DFT results

Formula  Space group  System  Method  Remark  E$_{vac}$ − E$_{F}$ [eV]
CdZn$_{2}$Se$_{3}$  -  V$_{Zn}$[0] defect in a sheet, supercell size: 36 atoms  PBEsol  -  6.0
thulium (Tm)  -  (001) film, thickness of about 8 Å, with substitution of the outermost Tm by La  HSE03  -  2.7
ordered Hf$_{0.5}$Zr$_{1.5}$S$_{3}$(010)  C2/m, #12  t$_{film}$ = 21.3 Å  r2SCAN+SOC  -  4.0
Co$_{3}$Al$_{4}$(10$\bar{1}$1)  R$\bar{3}$m, #166  t$_{film}$ = 10.2 Å  r2SCAN+rVV10  -  4.1
orthorhombic UB$_{2}$C(001)  -  t$_{film}$ = 8.1 Å  HSE06  -  4.6
Y$_{5}$HfN$_{6}$(010)  C2/m, #12  t$_{film}$ = 10.1 Å  r2SCAN  -  2.8
Ti$_{3}$Ir$_{2}$NiInAl$_{2}$(010)  Amm2, #38  t$_{film}$ = 18.7 Å  r2SCAN+rVV10  -  4.4
Pd$_{7}$Cu$_{4}$Ga(10$\bar{1}$0)  P$\bar{3}$m1, #164  t$_{film}$ = 11.0 Å  HSE06  -  4.7
Ba$_{2}$Ca$_{3}$Ag$_{2}$(110)  C2/m, #12  t$_{film}$ = 12.6 Å  HSE06  -  2.5
Ti$_{3}$FeRh$_{2}$(101)  P4/mmm, #123  t$_{film}$ = 11.2 Å  r2SCAN  -  3.5
Ti5CuAl4  P4/mmm  (101) surface, 11.1 Å film  LDA  -  3.6
SrIr$_{2}$CuGa$_{4}$(11$\bar{2}$0)  R$\bar{3}$m, #166  t$_{film}$ = 4.2 Å  r2SCAN  -  3.2
Sc$_{2}$IrCoGa$_{4}$(010)  Amm2, #38  t$_{film}$ = 10.2 Å  HISS  -  4.5
Ga$_{3}$NAsSb(010)  Imm2, #44  t$_{film}$ = 9.8 Å  PBEsol  -  3.9
MoSeTe  P6$_{3}$mc, #186  sheet, thickness of 4 layers  sX-LDA  doubtful  6.0
InTeS  Cmcm  (010) surface, 13.8 Å film  LDA  -  5.9